DFT results

formula; functional; remark; E_ads (vs. isolated atom, negative = bound) [eV]
lone Fe atom adsorbed on Cl-covered Si(100)-2×1 (two Cl per dimer, one on each Si atom); HSE06+D3(BJ)//r2SCAN+rVV10; "the same calculation in r2SCAN+rVV10 missed its lab check on metal adatoms; the adatom is metastable, as it's lower once it enters or rearranges the surface; it lies within the top layers, so is no ordinary adatom"; -1.542
lone gallium adatom on monolayer MoSe₂; rev-vdW-DF2; the same calculation in r2SCAN+rVV10 missed its lab check on metal adatoms; -1.224
single Bi atom adsorbed on W(100); r2SCAN+rVV10; "this method missed its lab check on metal adatoms; the program warned about an electronic state; the slab's magnetism may be an artefact"; -4.963
lone tin adatom on monolayer MoTe₂; HSE06+D3(BJ)//r2SCAN+rVV10; "the same calculation in r2SCAN+rVV10 missed its lab check on metal adatoms; functionals disagree on its spin"; -1.438
single Si atom adsorbed on Rh(100); RPBE; not checked against measurements; -6.141
isolated Ta adatom on Ir(111) under 1.5% biaxial tensile strain; r2SCAN+rVV10; "this method missed its lab check on metal adatoms; the program warned about an electronic state"; -8.568
isolated Cr adatom on the bare GaN(101̄0) surface; HSE06+D3(BJ)//r2SCAN+rVV10; "the same calculation in r2SCAN+rVV10 missed its lab check on metal adatoms; the adatom is metastable, as it's lower once it enters or rearranges the surface"; -2.178
a single W adatom on two layers of pseudomorphic Mo on Ru(0001); r2SCAN+rVV10; "this method missed its lab check on metal adatoms; the adatom is partly embedded, or the surface buckles under it; the added element's arrangement is assumed"; -6.171
isolated Nb adatom on the bare TiC(100) surface; RPBE; the same calculation in r2SCAN+rVV10 missed its lab check on metal adatoms; -4.209
isolated Sn adatom on a 1T-ZrS₂ monolayer; PBEsol; the same calculation in r2SCAN+rVV10 missed its lab check on metal adatoms; -3.102
isolated Zn adatom on the bare ZrN(100) surface; rev-vdW-DF2; "the same calculation in r2SCAN+rVV10 missed its lab check on metal adatoms; the program warned about an electronic state"; -0.519
single Au atom adsorbed on Os(0001); RPBE; the same calculation in r2SCAN+rVV10 missed its lab check on metal adatoms; -2.776
single W adatom on the Ta(110) surface alloy with 25 at.% Ni in the outermost layer; RPBE; "the same calculation in r2SCAN+rVV10 missed its lab check on metal adatoms; the adatom is metastable, as it's lower once it enters or rearranges the surface; the added element's arrangement is assumed"; -6.039
a single Os adatom on bare MgO(100); rev-vdW-DF2; "the same calculation in r2SCAN+rVV10 missed its lab check on metal adatoms; functionals disagree on its spin"; -1.595
a single Ag adatom on monolayer WSe2 under 3% of biaxial tension; PBEsol; the same calculation in r2SCAN+rVV10 missed its lab check on metal adatoms; -0.721
single Ni atom adsorbed on Cu(110); r2SCAN+rVV10; this method missed its lab check on metal adatoms; -3.804
individual aluminum atom adsorbed on the (111) surface of silver under an equibiaxial compressive strain of 1.5%; RPBE; the same calculation in r2SCAN+rVV10 missed its lab check on metal adatoms; -2.002
isolated Cu adatom on 2 ML of pseudomorphic Cu on Pt(111); PBEsol; "the same calculation in r2SCAN+rVV10 missed its lab check on metal adatoms; it's partly embedded in the top layer; the added element's arrangement is assumed"; -3.301
isolated Mn adatom on a 1T-HfSe₂ monolayer; PBEsol; "the same calculation in r2SCAN+rVV10 missed its lab check on metal adatoms; a closer site of lower spin may have been missed"; -3.142
isolated Mg atom on the clean (101̄0) surface of wurtzite-phase ZnO; rev-vdW-DF2; "the same calculation in r2SCAN+rVV10 missed its lab check on metal adatoms; the adatom is metastable, as it's lower once it enters or rearranges the surface"; -1.962
single Cr atom adsorbed on Al(111); r2SCAN+rVV10; this method missed its lab check on metal adatoms; -2.025
a single Ag adatom on TiN(111), with a full layer of NH in the places of the next N; rev-vdW-DF2; "the same calculation in r2SCAN+rVV10 missed its lab check on metal adatoms; an idealized termination"; -0.724
isolated Cl adatom on single-layer hexagonal BN; rev-vdW-DF2; not checked against measurements; -0.720
single Ti atom adsorbed on Nb(100); RPBE; "the same calculation in r2SCAN+rVV10 missed its lab check on metal adatoms; functionals disagree on its spin"; -4.512